1. RbSrScCl6 (space group P-31c): r2SCAN+rVV10 magnitude of e²qQ/h at the Sr site 23.7 MHz, highest pure quadrupole resonance frequency of strontium 3.96 MHz, Vzz(Sc) -0.173 ×10²¹ V/m², scandium electric field gradient (EFG) asymmetry parameter 0.00, magnitude of e²qQ/h at the Sc site 0.919 MHz, highest pure quadrupole resonance frequency of scandium 0.197 MHz
2. BiAu3Ca4 (space group I4/mmm): r²SCAN magnitude of e²qQ/h at the Bi site 138 MHz, highest pure quadrupole resonance frequency of bismuth 22.9 MHz
3. TiCrBa2Se6 (space group P-3m1): r2SCAN+rVV10 magnitude of e²qQ/h at the Cr site 3.62 MHz, highest pure quadrupole resonance frequency of chromium 1.81 MHz, Vzz(Ti) -2.17 ×10²¹ V/m², titanium electric field gradient (EFG) asymmetry parameter 0.00, magnitude of e²qQ/h at the Ti site 12.9 MHz, highest pure quadrupole resonance frequency of titanium 2.77 MHz
4. AlVWO6 (space group P-31c): r2SCAN+U magnitude of e²qQ/h at the O site 2.04 MHz, highest pure quadrupole resonance frequency of oxygen 0.559 MHz